Calculated properties

Crystal, System, Theory, Remark, ¹⁷O quadrupolar coupling constant C_Q [MHz], Asymmetry ηQ of the quadrupole coupling tensor
InGaZnO4 in the amorphous phase, "O atom (bonded to 2 In, 1 Ga and 1 Zn; 3.69 Å from the defect) at an O vacancy (charge 0; the missing O was bonded to 1 In and 3 Ga; nearest metals Ga at 1.8 Å, Ga at 2.3 Å, Ga at 2.3 Å, In at 2.4 Å and Ga at 3.6 Å)", r2SCAN, such values missed their lab check; a learned potential made the glass; it may ionize in a larger cell, 2.71, 0.85